A (112)-oriented surface of La$_2$In$_3$Bi$_3$ (Pmmm) was studied in RPBE, where its energy of adsorption of OH (GGA-RPBE) equals -0.85 eV and its H adsorption energy minus OH adsorption energy (RPBE) equals 1.08 eV.
the (0001) hexagonal AgLa<sub>3</sub>S<sub>7</sub>Sn surface (P6<sub>3</sub>, no. 173) was studied in r2SCAN meta-GGA, where its specific surface energy equals 0.70 J m⁻².